Simulation summary

InNa5S4 (space group P21/m, no. 11), neutral V(Na) defect (site 3 of 4), 40-atom cell, μi = μi(pure element) by MS0 (remark: doubtful: it includes the strain energy of another functional's geometry) => formation energy 3.21 eV
MgPt2In (space group I4/mmm), neutral Mg vacancy, 32-atom cell, from the pure elements by OFR2 (remark: doubtful: it includes the strain energy of another functional's geometry) => formation energy 1.77 eV